First-principles data

Formula & Space group & System & Method & Remark & DOS within ~0.4 eV of E$_F$ [states/eV per atom] \\
\hline
intermetallic Y$_2$IrPd$_3$Ga$_4$ & P$\bar{4}$m2 & Pt substituting for Ir ($\mathrm{Pt_{Ir}}$), 1 in 4 & optB88-vdW & - & 0.558 \\
BaPd3Ga4 & P4/mmm & neutral Ga vacancy, 32-atom cell & hybrid DFT (HSE06) & - & 0.364 \\
ZrTa4C5 & I4/mmm & - & hybrid DFT (HSE06) & - & 0.245 \\
pyrite-type palladium diselenide & - & Co substituting for Pd ($\mathrm{Co_{Pd}}$), 25% Co & rev-vdW-DF2 & - & 0.622 \\
rhodplumsite (Rh$_3$Pb$_2$S$_2$) & - & Sb substituting for Pb ($\mathrm{Sb_{Pb}}$) (6-fold site), 1 in 8 & DFT (PBEsol) & doubtful: the average over energy may be far from the value at the Fermi level itself, and can even change the other way & 0.522 \\
Ag$_2$GaGeTe$_4$ & I$\bar{4}$ & Zn substituting for Ga ($\mathrm{Zn_{Ga}}$), 1 in 4 & DFT (r2SCAN) & - & 0.306 \\
YScAgIn & F-43m & neutral Ag vacancy, 32-atom cell & DFT (r2SCAN) & - & 0.738 \\
intermetallic Au$_5$In & R32 & Sn substituting for In ($\mathrm{Sn_{In}}$), 1 in 4 & optB88-vdW & doubtful & 0.341 \\
intermetallic TiPtAl$_5$ & P4/mmm & - & HSEsol & - & 0.357 \\
tantalum niobium vanadium nitride (TaNb$_2$VN$_4$) & P$\bar{6}$m2 & Cr substituting for vanadium ($\mathrm{Cr_{V}}$), 1 in 4 & MS-PBEl & - & 0.166 \\
niobium hemicarbide (Nb$_2$C) & Pnma & Si substituting for C ($\mathrm{Si_{C}}$), 1 in 8 & v2-sregTM & - & 0.499 \\
BaAg10Zn2 & P-1 & neutral Zn-on-Ag antisite (site 1 of 6), 26-atom cell & r²SCAN+D4 & - & 0.310 \\
hcp Ag & P63/mmc & Hf substituting for Ag, 1 in 36 & DFT (r2SCAN) & - & 0.308 \\
intermetallic MgLaCuGa$_2$ & I$\bar{4}$m2 & Au substituting for Mg ($\mathrm{Au_{Mg}}$), 1 in 5 & DFT (r2SCAN) & - & 0.460 \\
intermetallic Ta$_4$W$_3$Mo & Pmmm & - & OFR2 & - & 0.799 \\
Ta5W2VC8 & Cm & neutral Ta vacancy (site 1 of 5), 48-atom cell & DFT (r2SCAN) & - & 0.325 \\